Q: What does r2SCAN+rVV10 give for magnesium-doped zinc blende BeO, 50 at.% on the cation sublattice (relaxed lattice parameters and positions (zero stress), one Be24Mg24O48 SQS, no configurational averaging)?
A: The effective coordination number of Be is 3.9, the mean bond length of Be is 1.688 Å, the effective coordination number of Mg is 4.0, the mean bond length of Mg is 1.935 Å, the effective coordination number of O is 3.4 and the mean bond length of O is 1.764 Å.